First-principles data

TM run on IrMnRhTa [I-4m2] finished: net spin moment = 0.0 Bohr magnetons per atom
HSE06 hybrid DFT run on BaO2Pb [P4/mmm], in the BaCaO2 lattice finished: calculated lowest direct band-gap energy E_dir = 1.030 eV, arithmetic mean of the Voigt and Reuss shear moduli = 45.74 GPa, Young's modulus (Voigt–Reuss–Hill average) = 121.7 GPa, stiffness matrix element C11 = 173.8 GPa, stiffness matrix element C12 = 113.2 GPa, stiffness matrix element C13 = 69.74 GPa